Crystal & Case & Functional & Remark & Result \\
\hline
an isolated pair of neutral F and Ga atoms & lowest electronic state found, spin-unrestricted & scalar-relativistic MP2 & unlike r2SCAN's & difference between the numbers of majority- and minority-spin electrons at 0.8 Å 0.00 \\
amorphous In2O3 & In atom (neighbours O at 2.13, 2.19, 2.20 and 2.23 Å; H at 1.76 Å; nearest metal In at 3.26 Å; 1.76 Å from the defect) at an O vacancy holding one H (charge -1; as H on metal; the missing O was bonded to 3 In; nearest metals In at 2.1 Å, In at 2.4 Å, In at 2.5 Å, In at 3.2 Å and In at 3.6 Å) & HSE06 ΔSCF on r²SCAN geometries & not checked against measurements; a learned potential made the glass; it may ionize in a larger cell; metals trap two of the electrons, and in HSE06 such forms are almost never as stable as charge +1; includes a lasting rearrangement of the glass; without the cell's charged background, about 0.2 eV higher per unit of positive charge & ΔBE(In 3d) relative to the In mean in the defect-free film 0.21 eV \\